triclinic AlAsO4 in No. 1 was studied in SCAN (remark: doubtful: it includes the strain energy of another functional's geometry), where its energy relative to the C2221 order equals 169.4 meV/atom.